Calculated properties

## InGaZnO$_4$ quenched into the amorphous state at 270 K ps⁻¹, Ga atom (bonded to 4 O; 3.28 Å from the defect) at interstitial H (charge +1; as a hydroxyl; nearest metals Zn at 2.5 Å, In at 2.8 Å, In at 2.8 Å, Ga at 3.0 Å and In at 3.1 Å)
r²SCAN results
remark: not checked against measurements; a learned potential made the glass; without the cell's charged background, about 0.2 eV higher per unit of positive charge; with the core hole its sign may differ
Ga 1s binding energy shift in the initial-state approximation, relative to the Ga mean in the pristine film: 0.03 eV
initial-state Ga 1s core-level binding energy shift relative to the same atom in the defect-free structure: 0.12 eV